Simulation summary

r2SCAN run on K₂AuBr₅ (potassium gold bromide) (#12) finished: mean atomic volume = 34 Å³ per atom
PBEsol run on TiCu2Al (P2/m), neutral Al-on-Ti antisite, 36-atom cell, from the pure elements finished: formation enthalpy = -0.6 eV
r2SCAN run on Ti₃Ni₄Si₄ (titanium nickel silicide) (#12), neutral Ti-site vacancy (13-fold site), 33-atom simulation cell finished: average nearest-neighbor outward relaxation at the defect site = -0.028 Å, maximum host-atom displacement = 0.134 Å
PBEsol run on In₂PSb (#2) finished: lattice constant a = 3.987 Å, b lattice parameter = 7.685 Å, c-axis length = 10.42 Å
PBEsol run on strontium metatantalate (SrTa₂O₆) (#162), (101̄1) surface, film 10.4 angstroms in thickness finished: calculated smallest valence-to-conduction band gap at the same k-point = 4.384 eV [expt.: bulk SrTa2O6 (orthorhombic, Pnma): band gap = 4.4 eV]
LDA run on NbTe3 (P21/m) (remark: doubtful: it includes the strain energy of another functional's geometry) finished: formation energy from the elements = -0.3 eV atom⁻¹
LDA (VWN) run on CeClTe, (001)-oriented slab, approx. thickness 8 Å, Se instead of the outermost Te finished: magnetic moment per atom = 0.3 μB/atom
r2SCAN run on Cd₃S₄Te₂Zn₃ (#156), Sb at the Te position (site 2 of 2), site fraction 1/8 (remark: doubtful: the moment doesn't fit the electron count, so bands are partly filled on this k-mesh) finished: net spin magnetisation per cell = 0.556 μB, maximum local spin moment = 0.141 μB
r2SCAN run on Sr-Au-Sn compound SrAu₃Sn₃ (#59), (010) surface, film 11.2 angstroms in thickness finished: surface energy per unit area = 0.7 J/m2
vdW-DF3-opt1 run on wurtz-stannite Cu₂MgSe₄Si, Au at the Cu position, site fraction 1/8 (remark: doubtful: it includes the strain energy of another functional's geometry) finished: substitution energy = 0.6 eV
PBEsol run on Y-Rh-Zn compound Y₂Rh₂Zn (#15), (100) surface, film 4.8 angstroms in thickness finished: WF = 3.0 eV
LDA run on CaLaGaSi (Amm2), Ge substituting for Si, 1 in 7 finished: near-Fermi-level density of states (DOS, window half-width ≈ 0.4 eV) = 0.548 states/eV per atom
HSE06 run on CaY2Au2CuIn3 (Amm2), (110) surface, 3.6 Å film (remark: doubtful: it includes the strain energy of another functional's geometry) finished: surface energy per unit area = 1.1 J/m2
r2SCAN run on Cd2Hg8S5Se5 (Cm), Sb substituting for Se (site 2 of 5), 10% Sb (remark: doubtful) finished: net spin magnetisation per cell = 0.111 μB, maximum local spin moment = 0.034 μB
r2SCAN run on Ta-Pt-Ni compound Ta₄PtNi (#124), (101) surface, film 5.9 angstroms in thickness finished: WF = 4.3 eV
HSE06 run on Ba3Zn2Sn3Pb (Cm) finished: mean atomic volume = 33 Å³ per atom
r²SCAN+D3(BJ)-ATM run on RbScTe₂ (rubidium scandium telluride) (#166), (112̄0) surface, film 6.4 angstroms in thickness finished: electron affinity = 3.1 eV
vdW-DF2 run on Co3PtCu3 (R3m), (11-20) surface, 5.1 Å film finished: near-Fermi-level density of states (DOS, window half-width ≈ 0.2 eV) = 1.059 states/eV per atom, maximum local spin moment = 1.857 μB
HISS run on Ti-Ta-Ru compound TiTaRu₂ (#65) finished: near-Fermi-level density of states (DOS, window half-width ≈ 0.4 eV) = 0.458 states/eV per atom
HSE06 run on Al₂AsInP₂ (#8), neutral As on the P site (next to 3 Al and 1 In), 36-atom simulation cell finished: calculated maximum gap around the Fermi energy = 2.184 eV, calculated occupied-unoccupied gap = 2.184 eV
LDA run on orthorhombic platinum monosilicide, Al at the Pt position, site fraction 1/16 (remark: doubtful) finished: near-Fermi-level density of states (DOS, window half-width ≈ 0.4 eV) = 0.270 states/eV per atom
LAK run on scheelite-type lutetium vanadate (#88) finished: effective mass of electrons = 2.18 m_e
PBEsol run on Ca-Rh-Au compound Ca₄RhAu₃ (#166), (101̄0) surface, film 4.3 angstroms in thickness finished: surface energy per unit area = 0.8 J/m2
PBEsol run on MgY₈S₄ (magnesium yttrium sulfide) (#87), (101) surface, film 11.0 angstroms in thickness finished: near-Fermi-level density of states (DOS, window half-width ≈ 0.2 eV) = 0.907 states/eV per atom
PBEsol run on YSc₂Hf₃N₆ (yttrium scandium hafnium nitride) (#12), neutral Hf-site vacancy (site 2 of 2), 36-atom supercell, referenced to the pure elements (remark: doubtful) finished: formation enthalpy = 4.2 eV
PBEsol run on Al₄NP₂Sb (#25) finished: mean atomic volume = 19 Å³ per atom
r2SCAN run on Rb₂RhF₆ (rubidium rhodium fluoride) (#164), K at the Rb position, site fraction 1/6 finished: calculated maximum gap around the Fermi energy = 2.096 eV, calculated occupied-unoccupied gap = 0.383 eV
HSE12s run on MgHg2ZnSe4 (I-42m) finished: mixing enthalpy with respect to I4̄2m Hg₃ZnSe₄ and I4̄2m Mg₃ZnSe₄ = 2.448 meV/atom
r2SCAN run on Pt2Pd3Cu (P4/mmm) finished: near-Fermi-level density of states (DOS, window half-width ≈ 0.4 eV) = 1.268 states/eV per atom
r2SCAN run on Ca3Ni7Si2 (R-3m) finished: Debye temperature from elastic constants = 411.0 K
HISS run on CHfTeZr (#186), neutral Hf on the Zr site, 32-atom simulation cell finished: near-Fermi-level density of states (DOS, window half-width ≈ 0.4 eV) = 0.206 states/eV per atom
r2SCAN run on W₄MoSi₁₀ (tungsten molybdenum silicide) (#71), neutral Si-site vacancy (next to 1 Mo, 5 Si and 4 W), 30-atom supercell, referenced to the pure elements finished: formation enthalpy = 2.7 eV